HSE06 run on MoRh3Zn2 (1 0 1) (space group P4/mmm), film 8.2 angstroms in thickness finished: calculated band gap = 0.00 eV
LDA run on Sc2SbS (space group R3m) (remark: doubtful: it includes the strain energy of another functional's geometry) finished: energy of formation = -1.53 eV per atom
r2SCAN run on Co6SiGe2 (space group P-62m), Al substituting for Ge, 1 in 6 finished: density of states within about 0.4 eV of the Fermi level = 0.806 states/eV per atom, spin polarisation near the Fermi level = -67.05 %, largest spin moment on one atom = 1.428 μB
r2SCAN run on C4HfMoZr2 (11-20) (space group R3m), film 8.1 angstroms in thickness finished: mean distance to the nearest neighbour = 2.139 Å, distance between the film's outermost nuclei = 6.514 Å, shortest distance between two atoms = 1.906 Å
PBEsol run on AlCo8Nb2Ni (space group P3m1) finished: density of states within about 0.4 eV of the Fermi level = 1.371 states/eV per atom, spin polarisation near the Fermi level = -11.07 %, largest spin moment on one atom = 1.119 μB
OFR2 run on AuNiSn6 (space group C2/m) (remark: doubtful) finished: density of states within about 0.4 eV of the Fermi level = 0.483 states/eV per atom
r2SCAN run on Bi2Rh3S2 (space group R-3m), neutral vacancy on the Bi sublattice (V_Bi) (6-fold site), 28-atom cell, μi = μi(pure element) finished: defect formation energy = 1.70 eV
r2SCAN run on AlBaCaCu (space group R3m), Zn-for-Al substitution (Zn_Al), 1 in every 7 substituted finished: density of states within about 0.4 eV of the Fermi level = 0.853 states/eV per atom
HSE06 run on AuCaIn (1 0 0) (space group Pnma), film 10.9 angstroms in thickness finished: calculated band gap = 0.00 eV
MACE-MPA-0 (machine-learned potential) run on Ca3Ga2Sr3Zn4 (space group P3m1) finished: volume = 27.6 Å³ per atom
r2SCAN+D3(BJ) run on HfIrPdSc (space group F-43m) finished: density of states within about 0.4 eV of the Fermi level = 0.595 states/eV per atom
LDA run on S4TeZr (space group P2/m), ultrathin sheet, number of layers: 3 finished: calculated smallest direct gap = 1.024 eV
r2SCAN+D3(BJ)-ATM run on CaCu3Mg3 (0001) (space group P63/m), film 8.4 angstroms in thickness finished: calculated band gap = 0.00 eV
PBEsol run on RhRuSi2Sr (1 0 0) (space group I-4m2), film 6.2 angstroms in thickness finished: work function = 3.94 eV
LDA run on ClHMnO (space group Cmc21) finished: calculated widest gap near the Fermi level = 2.226 eV, calculated gap between filled and empty levels = 2.226 eV
PBEsol run on CdCr2S4 (space group I41/amd), Sb substituting for Cd, 1 in 4 (remark: doubtful: the moment doesn't fit the electron count, so bands are partly filled on this k-mesh) finished: net spin moment of the cell = 23.55 μB, largest spin moment on one atom = 2.838 μB
GAM run on In3Mg3NiRh2 (10-10) (space group P-62m), film 13.1 angstroms in thickness (remark: doubtful) finished: density of states within about 0.2 eV of the Fermi level = 0.506 states/eV per atom
TM run on KRhTe2 (space group P-3m1) (remark: doubtful: it includes the strain energy of another functional's geometry) finished: energy of formation = -0.66 eV per atom
PBEsol run on purple plague (AuAl2) (space group Fm-3m), Sn-for-Au substitution (Sn_Au), 5% Sn-doped finished: density of states within about 0.4 eV of the Fermi level = 0.282 states/eV per atom
PBEsol run on Ir2Rh7 (space group P-31m) finished: elastic constant C33 = 624.9 GPa, elastic constant C44 = 170.5 GPa, Poisson's ratio (Hill average) = 0.250, longitudinal speed of sound in a polycrystal = 6.172 km/s, transverse speed of sound in a polycrystal = 3.564 km/s, elastic Debye temperature = 493.2 K
AM05 run on TiNbSi2As2 (space group P4mm), Mn substituting for Ti, 1 in 4 finished: density of states within about 0.4 eV of the Fermi level = 0.341 states/eV per atom, spin polarisation near the Fermi level = 7.47 %, net spin moment of the cell = 1.361 μB, largest spin moment on one atom = 1.697 μB
HSEsol run on Co3Pt (1 0 0) (space group I4/mmm), film 5.4 angstroms in thickness finished: calculated band gap = 0.00 eV
GW (G₀W₀@r2SCAN) run on LiN3 (lithium azide) (space group R-3m), (11-20) facet, film 4.9 angstroms in thickness (remark: doubtful) finished: calculated smallest direct gap = 8.362 eV
PBEsol run on C6NbTi5 (space group P-3m1), neutral interstitial O atom (O_i), 48-atom cell, μi = μi(pure element) finished: defect formation energy = 2.11 eV
HISS run on Cu3InSe4 (space group I-42m) finished: density of states within about 0.2 eV of the Fermi level = 0.519 states/eV per atom
r2SCAN+D3(BJ) run on Hf4S2Se5Te (space group Pm), neutral vacancy on the Se sublattice (V_Se) (site 2 of 5), 48 atoms per supercell (remark: doubtful: the moment doesn't fit the electron count, so bands are partly filled on this k-mesh) finished: calculated gap between filled and empty levels = 0.000 eV
LDA run on MnBi2Se4 (space group I41/amd), neutral H interstitial, 28-atom cell finished: calculated widest gap near the Fermi level = 0.497 eV, calculated gap between filled and empty levels = 0.497 eV
BEEF-vdW run on RbLuO2 (space group P63/mmc), (11-20) surface, 8.5 Å film finished: ionization potential = 3.08 eV
HSE06 run on GeSi3TaW (space group P4mm), Zr-for-W substitution (Zr_W), 1 in every 4 substituted finished: substitution energy = -0.30 eV
PET-MAD-S 1.6 (machine-learned potential) run on S7SeTaW3 (space group Pm), neutral Se-on-W antisite defect (Se_W) (next to 5 S and 1 Se), 24-atom cell, μi = μi(pure element) (remark: doubtful: it includes the strain energy of another functional's geometry) finished: defect formation energy = 5.89 eV
r2SCAN run on AsSi5Y8 (space group I-4), neutral As-on-Si antisite defect (As_Si) (site 1 of 2), 28-atom cell, μi = μi(pure element) finished: defect formation energy = -1.49 eV
r2SCAN run on Hg3STe2 (1 0 0) (space group Imm2), film 6.7 angstroms in thickness finished: surface energy = 0.18 J/m²